DFT results

According to r²SCAN+U, MgCoPdO4 (Imma) has a rms displacement along one axis at 0 K (Mg) of 0.050 Å, a rms displacement along one axis at 0 K (Co) of 0.040 Å, a rms displacement along one axis at 0 K (Pd) of 0.029 Å and a rms displacement along one axis at 0 K (O) of 0.053 Å.
At the DFT-r2SCAN level, Cu2ZnHfS4 (I-42m) shows a rms displacement along one axis at 0 K (Cu) of 0.056 Å, a rms displacement along one axis at 0 K (Zn) of 0.050 Å, a rms displacement along one axis at 0 K (Hf) of 0.036 Å and a rms displacement along one axis at 0 K (S) of 0.052 Å.
According to r²SCAN+rVV10, Sr2BiGaSe5 (Cmc21) has a rms displacement along one axis at 0 K (Sr) of 0.047 Å, a rms displacement along one axis at 0 K (Bi) of 0.036 Å, a rms displacement along one axis at 0 K (Ga) of 0.044 Å and a rms displacement along one axis at 0 K (Se) of 0.045 Å.
According to r²SCAN+U, Mg2ScMoO6 (P1) has a rms displacement along one axis at 0 K (Mg) of 0.050 Å, a rms displacement along one axis at 0 K (Sc) of 0.040 Å, a rms displacement along one axis at 0 K (Mo) of 0.031 Å and a rms displacement along one axis at 0 K (O) of 0.054 Å.
According to DFT-r2SCAN, KAu(IO3)4 (P1) has a rms displacement along one axis at 0 K (K) of 0.064 Å, a rms displacement along one axis at 0 K (Au) of 0.033 Å, a rms displacement along one axis at 0 K (I) of 0.038 Å and a rms displacement along one axis at 0 K (O) of 0.068 Å.
According to r²SCAN+U, FeV3O8 (Cm) has a rms displacement along one axis at 0 K (Fe) of 0.039 Å, a rms displacement along one axis at 0 K (V) of 0.037 Å and a rms displacement along one axis at 0 K (O) of 0.057 Å.
According to DFT-r2SCAN, AgCu2MnSe4 (I-42m) has a rms displacement along one axis at 0 K (Ag) of 0.055 Å, a rms displacement along one axis at 0 K (Cu) of 0.055 Å, a rms displacement along one axis at 0 K (Mn) of 0.051 Å and a rms displacement along one axis at 0 K (Se) of 0.049 Å.
According to DFT-r2SCAN, SrSi7P10 (P1) has a rms displacement along one axis at 0 K (Sr) of 0.059 Å, a rms displacement along one axis at 0 K (Si) of 0.049 Å and a rms displacement along one axis at 0 K (P) of 0.050 Å.
At the DFT-r2SCAN level, α-gallium(III) arsenate shows a rms displacement along one axis at 0 K (Ga) of 0.040 Å, a rms displacement along one axis at 0 K (As) of 0.037 Å and a rms displacement along one axis at 0 K (O) of 0.062 Å.
According to r²SCAN+rVV10, Cu2HgSiTe3Se (Cm) has a rms displacement along one axis at 0 K (Cu) of 0.053 Å, a rms displacement along one axis at 0 K (Hg) of 0.045 Å, a rms displacement along one axis at 0 K (Si) of 0.050 Å, a rms displacement along one axis at 0 K (Te) of 0.039 Å and a rms displacement along one axis at 0 K (Se) of 0.044 Å.
According to r²SCAN+rVV10, Mg2MnSe3 (Imm2) has a rms displacement along one axis at 0 K (Mg) of 0.061 Å, a rms displacement along one axis at 0 K (Mn) of 0.052 Å and a rms displacement along one axis at 0 K (Se) of 0.047 Å.
According to r²SCAN+rVV10, Ca8Bi3Sb3 (C2) has a rms displacement along one axis at 0 K (Ca) of 0.056 Å, a rms displacement along one axis at 0 K (Bi) of 0.038 Å and a rms displacement along one axis at 0 K (Sb) of 0.042 Å.
At the r²SCAN+rVV10 level, Ag2HgSiTe2Se2 (C2) shows a rms displacement along one axis at 0 K (Ag) of 0.059 Å, a rms displacement along one axis at 0 K (Hg) of 0.051 Å, a rms displacement along one axis at 0 K (Si) of 0.051 Å, a rms displacement along one axis at 0 K (Te) of 0.044 Å and a rms displacement along one axis at 0 K (Se) of 0.047 Å.
According to r²SCAN+rVV10, Rb2HgSnTe4 (I-42m) has a rms displacement along one axis at 0 K (Rb) of 0.055 Å, a rms displacement along one axis at 0 K (Hg) of 0.047 Å, a rms displacement along one axis at 0 K (Sn) of 0.042 Å and a rms displacement along one axis at 0 K (Te) of 0.044 Å.
According to DFT-r2SCAN, Ag2FeGeS4 (I-4) has a rms displacement along one axis at 0 K (Ag) of 0.055 Å, a rms displacement along one axis at 0 K (Fe) of 0.049 Å, a rms displacement along one axis at 0 K (Ge) of 0.042 Å and a rms displacement along one axis at 0 K (S) of 0.053 Å.
At the DFT-r2SCAN level, Ca2BiHfO6 (R3) shows a rms displacement along one axis at 0 K (Ca) of 0.047 Å, a rms displacement along one axis at 0 K (Bi) of 0.028 Å, a rms displacement along one axis at 0 K (Hf) of 0.028 Å and a rms displacement along one axis at 0 K (O) of 0.059 Å.
According to r²SCAN+U, SrMo3(BO3)4 (P1) has a rms displacement along one axis at 0 K (Sr) of 0.041 Å, a rms displacement along one axis at 0 K (Mo) of 0.032 Å, a rms displacement along one axis at 0 K (B) of 0.052 Å and a rms displacement along one axis at 0 K (O) of 0.057 Å.
According to DFT-r2SCAN, PbYCuS3 (Pnma) has a rms displacement along one axis at 0 K (Pb) of 0.046 Å, a rms displacement along one axis at 0 K (Y) of 0.040 Å, a rms displacement along one axis at 0 K (Cu) of 0.052 Å and a rms displacement along one axis at 0 K (S) of 0.052 Å.
According to r²SCAN+U, yttrium chromate(V) (YCrO4) (I4122) has a rms displacement along one axis at 0 K (Y) of 0.036 Å, a rms displacement along one axis at 0 K (Cr) of 0.037 Å and a rms displacement along one axis at 0 K (O) of 0.061 Å.
At the r²SCAN+U level, ZrVSi2O7 (C2) shows a rms displacement along one axis at 0 K (Zr) of 0.033 Å, a rms displacement along one axis at 0 K (V) of 0.041 Å, a rms displacement along one axis at 0 K (Si) of 0.040 Å and a rms displacement along one axis at 0 K (O) of 0.057 Å.
According to r²SCAN+rVV10, Sn4S5 (I4/m) has a rms displacement along one axis at 0 K (Sn) of 0.043 Å and a rms displacement along one axis at 0 K (S) of 0.061 Å.
According to r²SCAN+rVV10, Ag2CdSnTe2Se2 (Fmm2) has a rms displacement along one axis at 0 K (Ag) of 0.058 Å, a rms displacement along one axis at 0 K (Cd) of 0.051 Å, a rms displacement along one axis at 0 K (Sn) of 0.042 Å, a rms displacement along one axis at 0 K (Te) of 0.045 Å and a rms displacement along one axis at 0 K (Se) of 0.049 Å.
According to r²SCAN+rVV10, BaAgAuGeS4 (C2) has a rms displacement along one axis at 0 K (Ag) of 0.053 Å, a rms displacement along one axis at 0 K (Ba) of 0.044 Å, a rms displacement along one axis at 0 K (Au) of 0.041 Å, a rms displacement along one axis at 0 K (Ge) of 0.042 Å and a rms displacement along one axis at 0 K (S) of 0.055 Å.
At the DFT-r2SCAN level, NaEuCu2F8 (I422) shows a rms displacement along one axis at 0 K (Na) of 0.066 Å, a rms displacement along one axis at 0 K (Eu) of 0.033 Å, a rms displacement along one axis at 0 K (Cu) of 0.044 Å and a rms displacement along one axis at 0 K (F) of 0.065 Å.